r2SCAN+rVV10 gives Y2N (space group P-3m1) a density of states at the Fermi level of 0.42 per eV per atom.